substitutional Zr at the Mo site 3.1 Å below the Si-terminated (112) surface of tetragonal MoSi2 was studied in RPBE on rescaled rev-vdW-DF2 geometries (remark: the same calculation in rev-vdW-DF2 missed its lab check on pure metals), where its E_f(Zr_Mo) with respect to solid Zr and Mo equals 0.74 eV and its energy of the impurity at this site relative to the same kind of site 5.0 Å deep (negative means more stable here) equals -0.44 eV.
a single arsenic solute atom on a substitutional site 1.4 Å below the (100) surface of molybdenum was studied in rev-vdW-DF2 (remark: this method missed its lab check on pure metals), where its substitution energy E_sub with AsH3 gas minus 3/2 H2 as the As reservoir and solid Mo as the Mo reservoir equals -0.29 eV and its energy of the impurity at this site relative to the same kind of site 4.6 Å deep (negative means more stable here) equals -0.21 eV.